Computed values

aluminum nitride (AlN) (No. 186), In_Al at the perfect basal screw dislocation, Burgers vector 1/3⟨11-20⟩, line along ⟨11-20⟩, core structure: shuffle set, in the middle of a six-membered ring, one defect per 12.4 Å of line by r2SCAN => nearest-neighbour distance of In in the bulk, charge state 0 2.09 angstrom, Löwdin charge of In in the bulk, charge state 0 0.98 e, defect-induced volume change upon relaxation in the bulk, charge 0 8.9 Å³